When a Zn atom occupying a Ge lattice site in ordered GeSe0.75S0.25 (P-1, triclinic) (at the 2i position of the ordered alloy, a site surrounded by 1 S and 2 Se atoms at 2.53 Å on average) is calculated with r2SCAN+rVV10, the distance from the Zn atom to its nearest neighbour, S (charge 0) is 2.26 Å, the displacement of the Zn atom from the lattice site (charge 0) is 0.82 Å, the distance from the Zn atom to its nearest neighbour, S (charge -2) is 2.52 Å and the displacement of the Zn atom from the lattice site (charge -2) is 0.41 Å.